DFT results

1. clean InP(110) surface, O atom (in H2O; bonded to 2 H, and to In of the surface; donating an H bond to O) of reacted H2O2 (split into O (on P) and H2O (on In)), coverage = 0.68/nm2: HSE06 ΔSCF on r²SCAN+rVV10 geometries (remark: its lab check passed, but had no case like this; other products may be lower) BE(O 1s) relative to E<sub>vac</sub> of the surface prior to adsorption (single-line experimental calibration) 537.52 eV
2. aluminum nitride, Hf-Hf pair (Hf<sub>Al</sub>–Hf<sub>Al</sub>), charge -1, spin 1/2, about Cs symmetry, nucleus: Al with 4 N at 1.85 to 1.91 Å, 3.34 Å from the atom with the most spin, mean of 2 alike: r²SCAN on HSE06 geometries local spin population from Voronoi analysis 0.003 electrons
3. the reaction Ni(dmap)2* + H* → Ni(dmap)* + Hdmap* on Ni/Si-terminated NiSi(111) precovered with 2.6 H per nm², 1.54 nm² cell, Hdmap: 1-dimethylamino-2-propanol, dmap: 1-dimethylamino-2-propoxide: rev-vdW-DF2 (remark: this method missed its lab check on clean surfaces' barriers; the barrier may be far too high, as the path may not begin at the reactant's lowest pose; the clean surface's value is doubtful; the barrier may be too low, as DFT didn't follow the whole path; the clean surface was searched harder than the layer; the clean surface's cell may differ in width) difference in gas-referenced transition-state energy between the covered and clean surfaces (covered − clean) 0.36 eV
4. amorphous multicomponent oxide with In, Ga and Zn cations in a mole ratio of 1:4:1, O atom (bonded to 3 Ga; 2.11 Å from the defect) at an O vacancy holding two H (charge +2; as one H on metal and a hydroxyl; the missing O was bonded to 2 Ga and 1 Zn; nearest metals Ga at 1.8 Å, Ga at 1.9 Å, Zn at 2.6 Å, Ga at 2.9 Å and Ga at 3.7 Å): LAK on r²SCAN geometries (remark: such values missed their lab check; a learned potential made the glass) ¹⁷O quadrupole coupling C_Q (eQV_zz/h) 5.00 MHz
5. an intermediate of the gas-phase reaction MoOF4 + Si(OSiH3)3 → MoF4 + Si(O)(OSiH3)3, doublet, with both the old and the new bonds; second reactant: a molecular model of an E′ centre, which is a threefold Si with an unpaired electron; surface modeled: silica: ωB97M-V//ωB97X-D3(BJ) (remark: not checked against measurements) enthalpy relative to the separated reactants at 298 K -313.3 kJ/mol
6. gallium(III) nitride, interstitial Ag, charge +2, spin 1/2, about Cs symmetry, nucleus: Ga with 4 N at 1.85 to 2.11 Å, 1 Ag at 2.35 Å and 3 Ga at 2.58 to 2.67 Å, part of the defect, 3.54 Å from the atom with the most spin: DD-PBE0 on HSE06 geometries (remark: the isotropic part lacks core polarization) Fermi contact term for ⁶⁹Ga 17.9 MHz, ⁶⁹Ga anisotropic hyperfine parameter b (A∥ = a + 2b) 0.63 MHz
7. WO<sub>3</sub> (amorphous), reaction W-O + HF → W-F + H-O of one molecule with one W-O bond, at a typical W–O–W linkage of 109°, breaking bond 1.93 Å, target W bonded to 6 O, leaving O to 2 W: transition-state theory on r²SCAN+rVV10 (remark: not checked against measurements; a learned potential made the glass; its cells are open ones, with large voids; the attacked bond doesn't fully break; no tunnelling or back reaction) log10 of the frequency factor in s⁻¹ at 25 °C, zero-point term included 12.8, log10 of the frequency factor in s⁻¹ at 400 °C, zero-point term included 12.0, log10 of the frequency factor in s⁻¹ at 900 °C, zero-point term included 11.8
8. InGaZnO<sub>4</sub> (amorphous, low density, 5.53 g/cm³), O atom (bonded to 1 In, 1 Ga and 1 Zn; 2.80 Å from the defect) at an O vacancy holding one H (charge -1; as H on metal; the missing O was bonded to 1 Ga and 2 Zn; nearest metals Zn at 1.2 Å, Zn at 1.8 Å, Ga at 1.9 Å, Zn at 3.3 Å and Ga at 3.8 Å): HSE06 on r²SCAN geometries (remark: such values missed their lab check; a learned potential made the glass; it may ionize in a larger cell; metals trap two of the electrons, and in HSE06 such forms are almost never as stable as charge +1) ¹⁷O quadrupole coupling C_Q (eQV_zz/h) 5.69 MHz
9. amorphous Ga-Zn-O with Ga:Zn = 1:2, O atom (bonded to 4 Zn; 3.39 Å from the defect) at an O vacancy (charge 0; the missing O was bonded to 1 Ga and 2 Zn; nearest metals Zn at 1.6 Å, Zn at 1.6 Å, Ga at 1.6 Å, Zn at 3.3 Å and Zn at 3.4 Å): r2SCAN (remark: not checked against measurements; a learned potential made the glass; with the core hole its sign may differ) initial-state chemical shift of the O 1s binding energy from its mean in the defect-free film -0.17 eV, O 1s binding energy shift without final-state effects, relative to the same atom in the absence of the defect -0.14 eV
10. gaseous ZrH2Cl2: ωB97X-D3(BJ) magnitude of the dipole moment 0.38 D
11. aminated monoclinic HfO<sub>2</sub>(001) (bridging NH<sub>2</sub>: 3.8 nm⁻², bridging OH: 3.8 nm⁻²), O atom (in HO2; bonded to H and O; donating an H bond to O) of reacted O3 (split into HO2 (with H from the slab, on Hf) and H2NO (with NH2 from the slab, with no bond to the surface)), coverage = 0.95/nm2: r²SCAN ΔSCF on r²SCAN+rVV10 geometries (remark: its lab check passed, but had no case like this; the surface is metastable, as it has a lower form; other products may be lower) initial-state contribution to the O 1s core-level shift relative to the substrate peak 1.80 eV
12. oxidation of the Si–Si bond in the silicon cluster model SiH<sub>2</sub>(SiH<sub>3</sub>)-SiH<sub>3</sub> by HO<sub>2</sub>⁻ in aqueous solution, 4 extra explicit H2O, [etchant] = 1 M, multistep oxidation pathway: ωB97M-V/SMD//B3LYP-D4 (remark: this method missed its lab check) ΔE<sub>el</sub>(separated reactants → reactant complex) -21.1 kJ/mol, electronic energy of TS1 (Si–O bond formation) relative to the isolated reactants -23.3 kJ/mol, electronic energy of the intermediate before bond cleavage, relative to separated reactants -35.0 kJ/mol, second-TS electronic energy referenced to the separated reactants, Si-O forms, Si-Si breaks, O-O breaks and H transfer 6.9 kJ/mol, relative electronic energy of the product complex (separated reactants set to zero) -551.0 kJ/mol